Computed values

We ran DFT-HSE06 on HgPt2I6 (P21/c) and found that its theoretical band-gap energy is 2.41 eV. We ran r²SCAN+rVV10 with independent particles and HSE06's gap, at 589 nm on InPb2Br5 (I4/mcm) (gap: HSE06, wavelength: 589, thickness: 500) and found that its refractive index n at 589 nm (below the direct band gap) is 2.57 and its birefringence Δn at 589 nm for a photon energy below the direct gap is 0.072. When NiTa2P (Amm2) is calculated with DFT-r2SCAN, the E_form is -0.74 eV atom⁻¹. When FeAsO4 (I41md) is calculated with r²SCANh, the theoretical direct band gap is 2.28 eV and the crystallographic density D_x is 5.56 g/cm³. When FeAsO4 (monoclinic, P21/c) is measured, the density is 4.32 g/cm³ (single crystal, specific gravity). When Al3Ni5Si2 (P4/mmm) is calculated with DFT-PBE, the average volume per atom is 11.7 Å^3/atom. We ran r²SCAN with independent particles and HSE06's gap, where absorption reaches 1 per μm on CsGeBr2Cl (Cm) (gap: HSE06, wavelength: 589, thickness: 500) and found that its photon energy at α = 1 × 10⁴ cm⁻¹ is 1.76 eV. We ran DFT-r2SCAN on PtPdMg2Te2 (P-4m2) and found that its crystallographic density D_x is 7.82 g/cm³, its cohesive energy is 3.69 eV atom⁻¹ and its electronic DOS g(E_F) is 0.09 per eV per atom. We ran PBE+D3 on (S2Cl2)(POCl3) (P1) and found that its magnetic moment is 0.00 Bohr magnetons per atom.